trigonal PmSmF6 in P321 was studied in r²SCAN (remark: 4f moments left out), where its magnetic moment per atom equals 0.00 μ_B/atom. triclinic Sr2Si3O8 in P-1 was studied in HSE06, where its magnetic moment per atom equals 0.00 μ_B/atom.